V10Si6P (P-31m) by r²SCAN → minimum vanadium–phosphorus bond distance d_min 2.26 Å, shortest V–V distance 2.43 Å, minimum vanadium–silicon bond distance d_min 2.49 Å
Zr2TaRh (P4/mmm) by r²SCAN → product of resistivity and electron mean free path along the least favourable axis 20.1 ×10⁻¹⁶ Ω m²
C10H22N4O10 (C2) by r2SCAN+rVV10 → ΔE_hull 71 meV/atom, E_coh 4.51 eV atom⁻¹, theoretical density 1.53 g/cm³
tetragonal AlPt₂Li₄Ge (P-4m2) by r²SCAN → DOS at the Fermi level 0.31 per eV per atom
triclinic C₁₀H₁₄B₂Cl₄MnN₂O₄ (P-1) by r2SCAN+rVV10 → magnetic moment per atom 0.00 μB/atom
orthorhombic GaZr (Cmcm) by r²SCAN → ħω_p 4.09 eV, rms band velocity at the Fermi level 4.82 ×10⁵ m/s, resistivity–mean free path product (ρλ) 14.6 ×10⁻¹⁶ Ω m², plasma frequency along the direction where it is lowest 2.93 eV, ħω_p (max) 5.45 eV, resistivity scaling figure of merit ρλ for the best axis 7.83 ×10⁻¹⁶ Ω m²
NiPt5Ga2 (Pbam) by r²SCAN → Ni 3d orbital occupancy per atom 8.7, occupied Ni 3d band center relative to the Fermi level -1.95 eV, Pt 5d orbital occupancy per atom 9.0, occupied Pt 5d band center relative to the Fermi level -3.45 eV, Ga 4s orbital occupancy per atom 1.2, occupied Ga 4s band center relative to the Fermi level -7.03 eV
orthorhombic Al₈Zn₂Ni₃ (Cmmm) by r²SCAN → elastic tensor component C44 85.1 GPa, elastic tensor component C55 53.0 GPa, elastic tensor component C66 82.6 GPa